Computed values

| Formula | System | Theory | Remark | TS Bader partial charge on the reacting Ru atom [e] | TS Bader partial charge on the reacting C atom [e] | TS Bader partial charge on the reacting Cl atom [e] |
|---|---|---|---|---|---|---|
| clean RuAl(110) surface | etch step CH3Cl(g) → CH3 (on 1 Al and 2 Ru) + Cl (on 2 Ru) (CH3Cl breaking its C-Cl bond), A = 1.00 nm² per surface cell | r²SCAN+rVV10 | r2SCAN+rVV10's magnetism here may be an artefact | -1.57 | -0.04 | -0.47 |